- bcc Mo(110) / 15 atomic planes of O-terminated monoclinic MoO2(010) / bcc Mo(110) junction, listed from the bottom up, matched at 12:3:12 surface cells, strained by up to 2.8%, each crystal's close-packed rows turned from the last one's by 12° then 12°: LDA + Landauer transport (remark: the same calculation in r2SCAN missed its lab check on sharp joins of pure metals; an idealized interface; a layer is distorted or partly rebuilt; its magnetic state is unsure) specific resistance of one spin channel alone (spin up) 8.80 fΩ m², specific resistance of one spin channel alone (spin down) 8.80 fΩ m²
- α-cristobalite SiO2(101) with 2.4 OSiMe3 and 2.4 OH per nm², etch step (*O)Si(CH3)3 + HF(g) → *OH + SiF(CH3)3(g) (HF breaking the last Si-O back bond), 1.63 nm² cell: ωB97M-V//r²SCAN+rVV10 (remark: r2SCAN+rVV10 missed its lab check on barriers) activation barrier (from the adsorbed state) 1.30 eV, transition-state energy (relative to the separated reactants) 0.77 eV, reverse barrier (from the adsorbed products) 1.61 eV
- m-Hf₀.₅Zr₀.₅O₂ (space group P21/c) with substitutional Y at 6.25% and Ce at 3.12% of cation sites plus charge-compensating vacancies at 1.56% of O sites, stress-free, one quasi-random Zr15Hf14Y2CeO63 cell: PBEsol shortest edge of the pseudocubic cell 5.160 Å, middle edge of the pseudocubic cell 5.208 Å, longest edge of the pseudocubic cell 5.319 Å
- the gas-phase dissociative ionization e⁻ + Ru(MeCp)H → RuH⁺ + MeCp + 2 e⁻: B2GP-PLYP-D3(BJ)//ωB97X-D3(BJ) (remark: not checked against measurements; a ground state's spin is unsure) thermochemical threshold energy at 0 K 12.28 eV
- Cl loss from adsorbed MoONCl₃ to give MoONCl₂* and Cl* on β-Mo₂N(001) with Mo/N termination: harmonic transition-state theory on RPBE//rev-vdW-DF2 log10 of the forward rate constant in s⁻¹ (200 °C) 9.3, log10 of the forward rate constant in s⁻¹ (300 °C) 9.9, log10 of the forward rate constant in s⁻¹ (400 °C) 10.4, log10 of the backward rate constant in s⁻¹ (300 °C, per site at unit coverages) -5.6
- gaseous HfH⁻, triplet, anion of: hafnium monohydride: ωB97X-D3(BJ) Hirshfeld charge on the Hf atom -0.70 e, Hirshfeld charge on the H atom -0.30 e, Hirshfeld spin population on the Hf atom 1.98, Hirshfeld spin population on the H atom 0.02
- amorphous Al₂O₃ surface with an OH density of 7.2 nm⁻², bis(ethylcyclopentadienyl)ruthenium adsorbed on a full inhibitor layer of acetylacetone (enol) (bound by Hacac + OH* → C5H7O2* + H2O; 3.6 per nm²), less one molecule per cell,, 1.11 nm² cell: r²SCAN+rVV10 (remark: not checked against measurements; one patch of a glass that a learned potential made; the slab has a lower form) molecular adsorption energy (negative if bound) -0.76 eV
- gas-phase dissociation SiMe(OMe)2⁺ → SiMe(OMe) + OCH3⁺ (rearranged): ωB97M-V//ωB97X-D3(BJ) (remark: not checked against measurements) dissociation energy at 0 K 4.51 eV